Computed values

TASK run on V_O near the a-ZrO2/a-Al2O3 interface, 0.9 Å from interface 1 on the amorphous Al2O3 side (remark: one site in one model; shallow levels aren't counted; includes a wider rearrangement of the stack; a lower structure may be missing) finished: stable charge state at the a-ZrO2 VBM = 2 e, q(EF = E_CBM), a-ZrO2 = 0.00 e